DFT results

## MoSeTe (P3̄m1, No. 164), two-dimensional crystal, 2 monolayers
rSCAN results
electron affinity: 4.54 eV

## InBi (F-43m), (110) surface, 11.8 Å film
optB88-vdW results
electron affinity: 4.20 eV

## Pb2STe (R-3m), (11-20) surface, 4.4 Å film
GGA-PBEsol results
electron affinity: 3.37 eV

## KYF₄ (potassium yttrium tetrafluoride), thin film exposing the (112̄0) face, slab thickness of about 8 Å, indexed in the ordered cell, K atoms nearest the surface replaced with Cs
r²SCAN results
electron affinity: 0.56 eV

## AlBN2 (R3m), (11-20) surface, 8.5 Å film
r²SCAN results
electron affinity: 2.20 eV

## AlBAs2 (R3m), (11-20) surface, 16.4 Å film
DFT-LDA results
electron affinity: 4.65 eV

## SnSi₂Ge₃(112̄0) surface (P3m1, No. 156), hydrogen-terminated film, 8.0 Å thick
DFT-LDA results
electron affinity: 3.55 eV

## Bi₂Te₂Se (R3̄m, No. 166), two-dimensional crystal, 3 monolayers
HSE06@PBE results
electron affinity: 4.52 eV

## InGaMgO₄(112̄0) surface (R3m, No. 160), 5.0 Å thick
PBE+D3 results
electron affinity: 3.99 eV

## Zr2VN3 (P-3m1), (10-10) surface, 5.4 Å film
GGA-PBEsol results
remark: doubtful
electron affinity: 3.18 eV

## CsRbClI(112̄0) surface (R3m, No. 160), 7.7 Å thick
GGA-PBE results
electron affinity: 1.72 eV

## Mg3ZnO4 (R-3m), (11-20) surface, 6.0 Å film
r²SCAN results
electron affinity: 2.94 eV